compound, system, method, remark, result
"bare, unpassivated amorphous InGaZnO4", "Zn atom (in CH3Zn; bonded to C, and to 2 O of the surface) of reacted ZnMe2 (split into CH3Zn (on O) and CH3 (on In)), coverage 0.86 per nm²", HSE06 ΔSCF on r2SCAN+rVV10 geometries, "not checked against measurements; one small patch, and a learned potential made the glass; other products may be lower", core-level Zn 2p3/2 binding-energy shift (relative to Zn bonded to 2 C in gaseous ZnMe2) -1.31 eV
hydroxylated wurtzite ZnO(0001) surface with 5.6 OH per nm² in bridge sites, "surface Zn atom (bonded to 5 O; 1.2 Å below the adsorbate-free surface's top heavy atom; one of 2 alike) beside the adsorbed product of the step OH* + EtSH → SEt* + H2O, coverage 0.92 per nm²", r2SCAN ΔSCF on r2SCAN+rVV10 geometries, "its lab check passed, but had no case like this; the slab has an unscreened polarization field; the slab's own field lowers the top's lines by roughly 0.2 eV against the substrate's; the product may have lower forms", core-level Zn 2p3/2 binding-energy shift (relative to the substrate's own line) 0.15 eV; initial-state part of the Zn 2p3/2 shift (relative to the substrate's own line) -0.19 eV